DFT results

[PBEsol+SOC] tetragonal Ru2CoAl3 (I4/mmm, No. 139), Fe at the Co position (FeCo), 25% Fe doping: net spin moment of the cell = 2.643 μB, largest spin moment on one atom = 2.106 μB, largest orbital moment on one atom, in size = 0.088 μB